DFT results

[r2SCAN+rVV10] non-crystalline GeSe2, one Ne atom, at one cell's bottleneck, in a ring of 11 Ge and 11 Se atoms, centred 2.49 Å from the nearest atom of the undisturbed glass, closest contact Ne to Se 2.75 Å, at the transition state (remark: a learned potential made the glass; the top is approximate, as no saddle converged): net atomic charge on Ne (Bader) = -0.05 e, maximum displacement d_max of any glass atom = 0.45 Å, deformation energy of the glass = 0.13 eV